Simulation summary

- Sb_Si substitutional defect at the Σ5 (310)[001] symmetric tilt GB in CoSi2 (fluorite), 1 solute atom per 0.89 nm²: r²SCAN (remark: not checked against measurements) segregation energy at the most stable site, relative to a substitutional site in bulk CoSi2 (negative = favorable segregation) -0.75 eV